DFT results

[r²SCAN+rVV10] BaLaAsO in Pmc21: a-axis hole effective mass = 0.16 m_0, hole effective mass along [001] = 0.57 m_0
[r²SCAN] LiBa2AgO4 in P4/mmm: valence-band hole effective mass within the ab plane = 2.1 m_0, hole effective mass along [001] = 1.6 m_0
[r²SCAN+rVV10] Hg5I2 in C2/m: hole effective mass along [010] = 0.41 m_0, valence-band hole effective mass at an angle of 2° to the reciprocal axis c* = 0.63 m_0, hole effective mass at 2° from the a axis = 0.85 m_0
[r²SCAN] NaCuUS3 in Cmcm: hole effective mass along [001] = 3.9 m_0, a-axis hole effective mass = 7.2 m_0, hole effective mass along [010] = 42 m_0
[r²SCAN+rVV10] ordered Ba0.8Sr0.2Cl2 in I4/m: valence-band hole effective mass within the ab plane = 1.5 m_0, hole effective mass along [001] = 1.4 m_0
[r²SCAN+rVV10] Zn2P2S6 in P-1: hole effective mass along a direction 20° from [11−1] = 0.73 m_0, hole effective mass along a direction 21° from [111] = 1.0 m_0, hole effective mass at 23° from the a axis = 2.3 m_0
[r²SCAN+U+rVV10] RbNiRhBr6 in P312: valence-band hole effective mass within the ab plane = 16 m_0, hole effective mass along [001] = 7.8 m_0
[r²SCAN] RbCaP3O9 in P-6c2: valence-band hole effective mass within the ab plane = 14 m_0, hole effective mass along [001] = 1.9 m_0
[r²SCAN+rVV10] Tl2CaO2 in R-3m: valence-band hole effective mass within the ab plane = 1.1 m_0, hole effective mass along [001] = 0.60 m_0
[r²SCAN+U+rVV10] KCoMnCl5 in C2/c: hole effective mass along [001] = 2.5 m_0, hole effective mass along [010] = 9.9 m_0, m_h* normal to the bc plane = 20 m_0
[r²SCAN+U] Mn3O4F2 in Cm: hole effective mass at 13° from the c axis = 4.3 m_0, hole effective mass along [010] = 5.6 m_0, effective mass of holes at 13° to the bc-plane normal = 18 m_0
[r²SCAN+rVV10] C12H14CdCl2N2 in P21/c: a-axis hole effective mass = 0.80 m_0, hole effective mass along [010] = 30 m_0, hole effective mass along [001] = 48 m_0
[r²SCAN+U] Ba2PmMoO6 in C2/m: effective hole mass along the ab-plane normal = 3.4 m_0, hole effective mass along [010] = 3.5 m_0, a-axis hole effective mass = 37 m_0
[r²SCAN+rVV10] CsMnAmSe3 in Cmcm: hole effective mass along [001] = 0.60 m_0, hole effective mass along [010] = 7.3 m_0, a-axis hole effective mass = 9.8 m_0
[r²SCAN+U] Na3Cr3MoO8 in C2/m: hole effective mass along [010] = 12 m_0, hole effective mass at 17° from the a axis = 21 m_0
[r²SCAN] K3Tb2DyO6 in C2/m: a-axis hole effective mass = 1.6 m_0, hole effective mass along [010] = 1.6 m_0, effective hole mass along the ab-plane normal = 7.2 m_0